Simulation summary

Within rVV10, monoclinic H$_2$HfSSe [C2/m] is found to have a bulk modulus of 19 GPa. Within DFT-PBEsol, Pd3Cd2 [I4/mmm] is found to have a bulk modulus of 148 GPa. tetragonal InLa$_2$OZr [P4/mmm] was studied in MACE-MPA-0 (machine-learned potential), where its bulk modulus equals 76 GPa. Within DFT-PBEsol, monoclinic O$_4$PbPt [P2/m] is found to have a bulk modulus of 143 GPa. monoclinic ordered YHf$_{0.75}$Zr$_{0.25}$Sb [C2/m] was studied in SevenNet-0 (machine-learned potential), where its bulk modulus equals 83 GPa. rhombohedral CLaSSc [R3m] was studied in DFT-PBEsol, where its bulk modulus equals 104 GPa. PbTi2SnO6 [Amm2] was studied in SevenNet-0 (machine-learned potential), where its bulk modulus equals 58 GPa. Within SevenNet-l3i5 (machine-learned potential), orthorhombic Ga$_5$LaNi$_2$ [Immm] is found to have a bulk modulus of 89 GPa. Within PET-OMAD-S (machine-learned potential), tetragonal NbNi$_2$Si$_2$ [I4/mmm] is found to have a bulk modulus of 190 GPa. Within PET-OMAD-S (machine-learned potential), hexagonal CaGa$_2$Rh$_3$ [P6/mmm] is found to have a bulk modulus of 138 GPa. Within PET-MAD-S 1.6 (machine-learned potential), tetragonal B$_2$Ti$_2$W [P4/mbm] is found to have a bulk modulus of 207 GPa. Within DFT (r2SCAN), orthorhombic ordered Mg$_{0.5}$Cd$_{0.5}$Se$_{0.25}$Te$_{0.75}$ [Fmm2] is found to have a bulk modulus of 42 GPa. Within DFT-PBEsol, tetragonal GaNbNi$_2$ [P4/mmm] is found to have a bulk modulus of 197 GPa. Na2YBiTeSe3 [Pm] was studied in PET-MAD-S 1.6 (machine-learned potential), where its bulk modulus equals 34 GPa. Within PET-OMAD-S (machine-learned potential), rhombohedral HgInSbSe [R3m] is found to have a bulk modulus of 44 GPa. IrRhAgGa [F-43m] was studied in hybrid DFT (HSE06), where its bulk modulus equals 208 GPa.